Calculated properties

Within r2SCAN+U, La2CuMnO6 (C2/m) is found to have a nearest-neighbour Mn–O distance of 1.89 angstrom, a nearest-neighbour Cu–O distance of 1.96 angstrom and a nearest-neighbour La–O distance of 2.37 angstrom.

Within r2SCAN+rVV10, Ba2GaTiSe5 (Cmc21) is found to have a nearest-neighbour Ga–Se distance of 2.35 angstrom, a nearest-neighbour Ti–Se distance of 2.48 angstrom and a nearest-neighbour Ba–Se distance of 3.23 angstrom.